crystal  space group  functional  result
Ga4Al3P7  R3m, No. 160  PET-MAD-S 1.6 (machine-learned potential)  arithmetic mean of the Voigt and Reuss shear moduli 48.16 GPa; Young's modulus E in the Hill approximation 120.2 GPa; ν_VRH 0.247; estimated Vickers hardness (empirical correlation) 7.272 GPa; longitudinal wave speed cL in a polycrystal 6.534 km/s; shear sound speed (polycrystalline) 3.786 km/s
alpha-PbO  P4/nmm  PBE+D3(BJ)  arithmetic mean of the Voigt and Reuss shear moduli 11.52 GPa; Young's modulus E in the Hill approximation 30.67 GPa; second-order elastic constant C11 65.00 GPa; second-order elastic constant C12 64.50 GPa; second-order elastic constant C13 16.46 GPa